HSE06 predicts that a Ru atom occupying a Hf lattice site in monoclinic HfO2 (space group P21/c) (charge +1, spin 3/2, about C1 symmetry, nucleus: Hf with 7 O at 2.03 to 2.22 Å, 3.18 Å from the atom with the most spin) (remark: hardly checked against measurements for such a metal; the isotropic part lacks core polarization) has an isotropic component of the ¹⁷⁷Hf hyperfine tensor of 9.02 MHz and an axial part (A∥ − A_iso)/2 of the ¹⁷⁷Hf hyperfine tensor of 0.81 MHz.
r2SCAN predicts that O vacancy in a-Ga2O3 (180-atom sample no. 2) (remark: a learned potential made the glass; not checked against measurements; the RPA puts such levels lower in energy) has a depth of the thermodynamic transition level ε(+2/0) below the CBM, using the most stable site for each charge of 0.00 eV.
r2SCAN+rVV10 predicts that a loss peak (mostly the O-H stretch of weakly hydrogen-bonded OH bonded to Si) in the infrared difference spectrum (after less before, reacting groups only, field normal to the surface, 20 cm-1 line width) of the step O-H* + SiMe3Cl → O-SiMe2Cl* + CH4 on α-cristobalite SiO2(101) with 4.9 single silanols per nm² (1.6 nm² cell) (remark: not checked against measurements; the product may have lower forms) has an IR int. loss (normalized per cell, height-matched single line) of 24 km/mol.
transition-state theory on rev-vdW-DF2//r2SCAN+rVV10 gives the etch step *MoI3 + *I → MoI4(g) (the Mo is an adatom, and takes I from the terrace) on Mo(110) bearing 3.6 terrace I per nm² (1.12 nm² cell) (remark: not checked against measurements; the products lie above the transition state) a log10(k [s⁻¹]) of the activated step at 25 °C of 9.5, a log10(k [s⁻¹]) of the activated step at 250 °C of 10.8 and a log10(k [s⁻¹]) of the activated step at 600 °C of 11.4.
optB88-vdW//r2SCAN+rVV10 predicts that the reaction Ru(dmbd)(CO)3 → Ru(CO)3* + dmbd* (Ru(dmbd)(CO)3 = tricarbonyl(2,3-dimethylbutadiene)ruthenium) at a full inhibitor layer of acetylacetone (enol) (bound by Hacac → C5H7O2* + ½ H2; 3.4 per nm²) on bare TiN(100) surface (1.78 nm² cell) (remark: not checked against measurements; from a constrained structure, not a true saddle) has a TS energy relative to separated reactants of 5.82 eV and a shift of the transition-state energy by the inhibitor, inhibited less uninhibited surface, each at its best site of 6.74 eV.
optB86b-vdW gives a 5-layer stack of WSe2 in AbA CaC AcA CaC AbA stacking (sites lettered from the bottom, anions in capitals) (remark: not checked against measurements) an average electrostatic potential at the atoms of layer 2 relative to those of layer 1 (layers numbered from the bottom) of 57.6 mV, an average electrostatic potential at the atoms of layer 3 relative to those of layer 2 (layers numbered from the bottom) of 0.7 mV, an average electrostatic potential at the atoms of layer 4 relative to those of layer 3 (layers numbered from the bottom) of -0.7 mV and an average electrostatic potential at the atoms of layer 5 relative to those of layer 4 (layers numbered from the bottom) of -57.6 mV.
PBEsol predicts that polar orthorhombic (Pca21) ZrO2 with Y on 6.25% of the cation sites and compensating vacancies on 1.56% of the O sites ((111) film at -2% biaxial strain, one quasi-random Zr30Y2O63 cell) (remark: not checked against measurements) has a lattice constant a of 5.215 Å, a b-axis lattice parameter of 5.033 Å and a c-axis lattice parameter of 5.080 Å.
LDA gives polar orthorhombic ZrO2 whose cation sites are 12.5% Y and 6.25% Ti, with 3.12% of the O sites vacant to compensate (stress-free, one quasi-random Zr26Y4Ti2O62 cell, single domain, axis 1 the long one and 3 along the polarization as counted from fluorite) (remark: not checked against measurements; the polar phase is strongly distorted) a piezoelectric coefficient d33 of -1.3 pm/V, a piezoelectric coefficient d31 of 1.6 pm/V, a piezoelectric coefficient d32 of -1.4 pm/V, a piezoelectric coefficient d15 of 2.0 pm/V, a piezoelectric coefficient d24 of 13.2 pm/V and an effective d33,f of a film clamped by its substrate, along c of -1.38 pm/V.
RPBE ΔSCF on r2SCAN+rVV10 geometries gives an F atom (bonded to Hf; one of 2 alike) of intact adsorbed HfF4 on Ru(0001)-p(2×2)-O (θ = 1/4, hcp sites) (coverage 0.99 per nm²) (remark: not checked against measurements) a ΔBE(F 1s) vs. F bonded to Hf in HfF4(g) (adsorbate-free surface work function Φ added) of -3.16 eV.
ωB97M-V//ωB97X-D3(BJ) predicts that the gas-phase dissociation RuMe(CO)2⁻ → Ru(CO)2 + CH3⁻ (remark: not checked against measurements; unsure, as CCSD(T) disagrees) has a dissociation energy D_0 of 4.00 eV.
r2SCAN with half a core hole gives an O atom (neighbours Ga at 1.89 Å (which has 5 O), In at 2.07 Å (6 O), In at 2.28 Å (6 O), In at 2.52 Å (6 O)) in InGaZnO4 in the amorphous state (defect-free, quenched sample 1, 1 eV broadening, energy scale calibrated to ZnO's measured peak) (remark: not checked against measurements; a learned potential made the glass) an oxygen K-edge photoabsorption cross section at peak 1 of 3 of 0.90 Mb, an oxygen K-edge photoabsorption cross section at peak 2 of 3 of 0.85 Mb and a σ_abs at the 3rd of 3 O K-edge peaks of 0.99 Mb.
r2SCAN with HSE06 band edges gives a B atom occupying an Al lattice site in monoclinic ScAl7N8 (space group Cm) (an ordered alloy, on the 4b site with 4 N neighbours at a mean 1.89 Å) (remark: a charge may not be stable; a further charge may be stable) a highest thermodynamically stable charge state of 0.00 e and a lowest stable charge state of -1 e.
r2SCAN gives a free-standing 0.75 nm thick (110) film of CoSi2 (space group Fm-3m) (4 atomic layers) a DOS at EF of 0.539 states/(eV atom).
ωB97M-V/SMD//B3LYP-D4 predicts that the second transition state in the aqueous cleavage of the Si-O bond of Si(CH2NH2)(OH)2-OSiH3 (a cluster model of a low-k film or a silane's monolayer) by HF (3 further explicit waters, etchant at 1 mol/L, associative path; at this point: Si-O breaks) has a WBI(Si–O_leaving) of 0.20, an IAO atomic charge at the Si centre of 1.85 e and a charge of the departing O atom in the intrinsic atomic orbital basis of -1.06 e.
r2SCAN gives cubic InSb (space group F-43m) (in tension along [100], other stresses relaxed) a separation of the indium–antimony neighbours most extended by the load at 0% applied tensile strain of 2.840 Å, a separation of the indium–antimony neighbours most extended by the load at 1% applied tensile strain of 2.843 Å, a separation of the indium–antimony neighbours most extended by the load at 2.5% applied tensile strain of 2.848 Å, a separation of the indium–antimony neighbours most extended by the load at 5% applied tensile strain of 2.858 Å, a separation of the indium–antimony neighbours most extended by the load at 7.5% applied tensile strain of 2.870 Å and a separation of the indium–antimony neighbours most extended by the load at 10% applied tensile strain of 2.884 Å.
LC-ωPBE-D3(BJ)/SMD//B3LYP-D4 predicts that Si–O bond cleavage in Si(OSiH3)2Cl-OSiH3 (a cluster model of SiO2) by F⁻ in aqueous solution (3 further explicit waters, etchant at 1 mol/L, associative path) (remark: this method missed its lab check) has a Gibbs free energy of association of the separated reactants into the reactant complex at 25 °C of 35.3 kJ mol⁻¹, a relative Gibbs energy of TS1 (Si-F formation, 25 °C, separated reactants taken as zero) of 46.7 kJ mol⁻¹, a ΔG(separated reactants → intermediate adduct) at 25 °C of 12.4 kJ mol⁻¹, a free energy of the second transition state (Si–O bond breaking) relative to the isolated reactants at 25 °C of 98.3 kJ mol⁻¹ and a G(product complex) − G(separated reactants) at 25 °C of 25.0 kJ mol⁻¹.
RPBE//rev-vdW-DF2 predicts that SiH3 on Ir(111) (remark: the same calculation in rev-vdW-DF2 missed its lab check; some starts fell apart, so it may be short-lived) has a reaction energy of formation from gaseous SiH4 and gaseous H2 of -0.63 eV.
ωB97X-D3(BJ) gives gaseous Zr(MeCp)(OMe)⁺ (doublet, cation of: methoxo(methylcyclopentadienyl)zirconium) a distance from the Zr centre to the nearest ligand C atom of 2.380 Å, a longest Zr–C distance from the central atom to a ligand of 2.522 Å, a distance between Zr and O of 1.898 Å and a MeCp-Zr-O angle of 166 degrees.
r2SCAN+rVV10//rev-vdW-DF2 gives BHCl adsorbed on Rh(111) (remark: the same calculation in rev-vdW-DF2 missed its lab check; the slab's lower magnetic state isn't used) a formation energy relative to BH3(g), HCl(g) and H2(g) of -2.66 eV.
r2SCAN-D4/SMD//B3LYP-D4 with no outer waters gives the aqueous conversion of [In(C6H5O7)(OH)(H2O)2]⁻ (distorted octahedral, singlet, ligand bound by 1 alcohol OH and 2 carboxyl O, protonated at coordinated alcohol O) to [In(C6H5O7)(OH)(H2O)]⁻ (trigonal bipyramidal, singlet, ligand bound by 1 alcohol O and 2 carboxyl O, protonated at carboxyl O) (balanced by liquid water; ligand, in any protonation state: citrate) (remark: not checked against measurements) a ΔG° at 25 °C of 17.0 kJ mol⁻¹.
ωB97M-V without VV10//ωB97X-D3(BJ) gives gaseous CoF(CO)3 (name: tricarbonylfluorocobalt) (remark: not checked against measurements; a ground state's spin is unsure) a mean electronic polarisability at zero frequency of 10.5 Å³.
transition-state theory on rev-vdW-DF2//r2SCAN+rVV10 gives the reaction Mo(CO)6 → Mo(CO)5* + CO on hydroxylated monoclinic ZrO2(-111), with 4.5 bridging OH per nm² (1.33 nm² cell, gas at 10 Pa) (remark: this method missed its lab check on sticking probabilities) a log10 of the net turnover frequency in s⁻¹ at 150 °C, neglecting competing reactions of -7.9, a log10 of the net turnover frequency in s⁻¹ at 250 °C, neglecting competing reactions of -6.5, a log10 of the net turnover frequency in s⁻¹ at 350 °C, neglecting competing reactions of -5.5 and a log10 of the net turnover frequency in s⁻¹ at 450 °C, neglecting competing reactions of -4.8.
r2SCAN+rVV10 predicts that the band of the scissor of CH2 bonded to C and N (mixed with the antisymmetric deformation of CH3 bonded to C; antisymmetric deformation of CH3 bonded to N; 2 modes per cell) at the reacting site after the step O-H* + Hf(NEtMe)4 → O-Hf(NEtMe)3* + HNEtMe on OH/H-terminated Si(100)-(2×1) (one of each per dimer, all OH on the same side of the dimer row) (1.2 nm² cell) (remark: the product may have lower forms) has an intensity-weighted mean harmonic frequency of 1491 1/cm and a harmonic freq. (deuterated, H → D) of 1092 1/cm.
r2SCAN+rVV10 gives the reaction H* + H* → H2(g) (recombinative desorption) at neighbouring atoms of two dimers in one row (Si-H and Sn-H) on H-terminated Si(001)-(2×1) (2.36 nm² cell) (remark: not checked against measurements) an overall reaction energy, products separated of 1.69 eV, a reaction energy ΔE before by-product desorption, products adsorbed of 1.61 eV and a desorption energy E_des (gaseous product) of 0.08 eV.
a collision-limit estimate on PBE0-D3(BJ) predicts that the gas-phase reaction HfCl3(dmp) → HfCl3 + dmp (dmp: 3-dimethylaminopropyl) (remark: not checked against measurements) has a log10 of an upper bound on the high-pressure rate constant in s⁻¹ at 200 °C of -21.0, a log10 of an upper bound on the high-pressure rate constant in s⁻¹ at 300 °C of -13.8 and a log10 of an upper bound on the high-pressure rate constant in s⁻¹ at 400 °C of -8.7.
r2SCAN+rVV10 gives one Xe atom in porous organosilica glass (SiCOH) with Me/Si = 2/3 (simulation cell: Si27C18O45H54) (at one cell's bottleneck, centred 2.39 Å from the nearest atom of the undisturbed glass, closest contact Xe to H 3.01 Å) (remark: the glass is a bond-switching model; the gas only turns or shifts at the saddle; one of the path's saddles is unconfirmed, so the barrier may be too low; the top is approximate, as no saddle converged) a jump distance of 0.2 Å, a maximum net host-atom displacement Δr_max for the jump of 0.6 Å, an ETS − E(shallower site) for that single hop at coarser settings of 0.20 eV and a single-hop migration barrier from the deeper site (coarser settings) of 0.21 eV.
ωB97M-V//ωB97X-D3(BJ) gives the gas-phase dissociation Rh(hfac)(CO)2⁺ → Rh(hfac)(CO)⁺ + CO (hfac: hexafluoroacetylacetonato) (remark: not checked against measurements) a dissociation energy D_0 of 1.70 eV.
harmonic transition-state theory on r2SCAN+rVV10//rev-vdW-DF2 gives the reaction Al(acac)(CH3)* → Al(acac)* + CH3* on Al-terminated RuAl(100) (acac: acetylacetonate) (remark: the same calculation in rev-vdW-DF2 missed its lab check on barriers) a base-10 logarithm of the forward reaction rate constant in s⁻¹ at 200 °C of -6.1, a base-10 logarithm of the forward reaction rate constant in s⁻¹ at 300 °C of -2.8, a base-10 logarithm of the forward reaction rate constant in s⁻¹ at 400 °C of -0.5 and a log10 of the reverse rate constant in s⁻¹ at 300 °C, per site at unit coverages of 6.7.
r2SCAN+rVV10 gives a bilayer of WSSe (Se-W-S from the bottom) on MoSe2 sliding from AbA BcB to AbA CaC stacking (sites lettered from the bottom, anions in capitals, strained to a common lattice) (remark: not checked against measurements) an AbA CaC interlayer binding energy of 21.25 meV/Å², an energy barrier for sliding out of AbA CaC stacking of 14.37 meV per unit cell, a sliding barrier per area (initial stacking AbA CaC) of 1.555 meV/Å², a sliding barrier (out of AbA BcB stacking) of 13.15 meV per unit cell and a peak interlayer shear stress on sliding from AbA CaC stacking of 411 MPa.
RPBE//rev-vdW-DF2 predicts that the reaction Hf(Cp)* → Hf* + (Cp)* on Hf/N-terminated HfN(100) (remark: the program warned about an electronic state; the saddle has no imaginary mode on a rigid slab; close to its periodic image, so may depend on the cell's size; a much lower path may exist) has an activation energy (Ea) relative to the adsorbed reactant state of 2.18 eV.
r2SCAN-D4//ωB97X-D3(BJ) predicts that the gas-phase dissociation Si2H6 → Si2H5 + H (remark: not checked against measurements) has an energy required to break the bond at T = 0 K of 3.58 eV.
ωB97M-V//ωB97X-D3(BJ) gives the electron-induced loss of a singly charged oxygen cation from gas-phase CrO2Cl leaving neutral CrOCl and 2 free electrons (remark: not checked against measurements; the double hybrid and the other functionals disagree) a thermodynamic energy threshold E_thr at 0 K of 17.96 eV.